According to DFT-r2SCAN, TaNb₂N₃ (P6̄m2, no. 187) (biaxially strained by -3% in the (0001) plane) has a DOS within ~0.2 eV of E_F of 0.056 states/eV per atom, a strain energy of 52.18 meV/atom and a mean biaxial stress (tension positive) of -26.65 GPa.
At the revPBE level, CuIn (R3̄m, no. 166) (constrained to the AuIn lattice) shows a DOS within ~0.2 eV of E_F of 0.427 states/eV per atom and a Fermi-surface average of v_F of 11.62 10⁵ m/s.
At the DFT-PBE level, Ag₂InTaO₅ (P4mm, no. 99) (under an applied pressure of 5 GPa) shows a DOS within ~0.2 eV of E_F of 0.065 states/eV per atom.
According to PBEsol+SOC, HfZrN₂ (P4/mmm, no. 123) (uniaxial strain ε = -2% along [100]) has a DOS within ~0.2 eV of E_F of 0.304 states/eV per atom and a Fermi-surface average of v_F of 10.05 10⁵ m/s.
According to DFT (LDA), Li₂Zn₂AlSb (R3m, no. 160) (+2% uniaxial deformation along [0001], cell otherwise fixed) has a DOS within ~0.2 eV of E_F of 0.281 states/eV per atom, a strain energy of 1.844 meV/atom and an applied uniaxial stress (σ > 0 for tension) of 1.942 GPa.
According to DFT (LDA), fcc elemental chromium has a DOS within ~0.2 eV of E_F of 1.692 states/eV per atom and a Fermi-surface average of v_F of 3.530 10⁵ m/s.
At the DFT-PBE level, a two-dimensional (2D) nanosheet of ReSSe shows a DOS within ~0.2 eV of E_F of 0.708 states/eV per atom and a mean in-plane stiffness (2D Young's modulus) of 83.19 N/m.
According to DFT-PBE, a two-dimensional (2D) nanosheet of TaWS₂Se₂ (uniaxially strained in-plane by +1.6%, normal to a shortest lattice vector, remaining dimensions unchanged) has a DOS within ~0.2 eV of E_F of 0.431 states/eV per atom, a strain energy of 2.877 meV/atom and a uniaxial stress (tension positive) of 1.861 N/m.
At the DFT-PBEsol level, ThOs₂Si₂ (I4/mmm, no. 139) (uniaxial strain ε = +1.5% along [001]) shows a DOS within ~0.2 eV of E_F of 0.542 states/eV per atom, a strain energy of 2.632 meV/atom and an applied uniaxial stress (σ > 0 for tension) of 2.985 GPa.
According to DFT-PBEsol, δ′-NbN (P63/mmc) (started as NiAs type) has a DOS within ~0.2 eV of E_F of 0.296 states/eV per atom, a Fermi-surface average of v_F of 4.730 10⁵ m/s and an energy relative to the WC-type phase of 153.5 meV/atom.
According to DFT (LDA), HfVB2 (Pmn21) has a DOS within ~0.2 eV of E_F of 0.414 states/eV per atom.
At the DFT (LDA) level, Fe₃Co₃Si₂ (R3m, no. 160) (biaxially strained by +1% in the (0001) plane) shows a DOS within ~0.2 eV of E_F of 0.785 states/eV per atom, a near-E_F spin polarization of -34.56 %, a largest local magnetic moment (spin contribution) of 2.508 Bohr magnetons, a strain energy of 3.117 meV/atom and a mean biaxial stress (tension positive) of 4.959 GPa.
According to RPBE, Ag₂Pb (Fm3̄m, no. 225) (remark: doubtful) has a DOS within ~0.2 eV of E_F of 0.396 states/eV per atom.
According to DFT (LDA), Be2Hf2AlSb (P-6m2) (+1.6% biaxial strain in the (0001) plane) has a DOS within ~0.2 eV of E_F of 0.202 states/eV per atom, a strain energy of 5.651 meV/atom and a mean biaxial stress (tension positive) of 3.590 GPa.
According to MS2, rock-salt tantalum(III) nitride (remark: doubtful) has a DOS within ~0.2 eV of E_F of 0.375 states/eV per atom.
According to LDA (VWN), palladous bromide (R3̄m, no. 166) has a DOS within ~0.2 eV of E_F of 1.602 states/eV per atom and a Fermi-surface average of v_F of 2.381 10⁵ m/s.
At the r2SCAN+D3(BJ)-ATM level, VSnS4 (P2/m) shows a DOS within ~0.2 eV of E_F of 0.458 states/eV per atom, a near-E_F spin polarization of 73.29 % and a largest local magnetic moment (spin contribution) of 1.096 Bohr magnetons.
At the DFT-PBEsol level, CuCoNi₂ (R3̄m, no. 166) shows a DOS within ~0.2 eV of E_F of 1.075 states/eV per atom, a Fermi-surface average of v_F of 3.096 10⁵ m/s, a near-E_F spin polarization of -67.85 %, a largest local magnetic moment (spin contribution) of 1.666 Bohr magnetons, an intraband plasma frequency ω_p (isotropic average) of 6.406 eV and a Drude ħω_p (ab-plane component) of 6.676 eV.
According to DFT-PBEsol, Fe₂Co₃Ni₃ (P4mm, no. 99) (uniaxial strain ε = +1% along [001]) has a DOS within ~0.2 eV of E_F of 0.829 states/eV per atom, a near-E_F spin polarization of -53.87 % and a largest local magnetic moment (spin contribution) of 2.692 Bohr magnetons.
At the DFT-PBEsol level, InAlB₂Sb₄ (Cm, no. 8) (biaxially strained by -3% in the (001) plane) shows a DOS within ~0.2 eV of E_F of 0.153 states/eV per atom and a mean biaxial stress (tension positive) of -3.775 GPa.
According to DFT-PBE, Tl-1201 (Ba₂CuTlO₅) (remark: doubtful) has a DOS within ~0.2 eV of E_F of 0.657 states/eV per atom.
According to DFT-PBEsol, LaNi₃Pb₂ (P6/mmm, no. 191) (under an applied pressure of 3 GPa) has a DOS within ~0.2 eV of E_F of 1.106 states/eV per atom.
According to DFT-PBEsol, As₂Sb₂SeSTe₄ (Imm2, no. 44) (remark: doubtful) has a DOS within ~0.2 eV of E_F of 0.623 states/eV per atom.
At the SCAN level, ScAs (Fm-3m) (on the lattice of ScS) shows a DOS within ~0.2 eV of E_F of 0.112 states/eV per atom.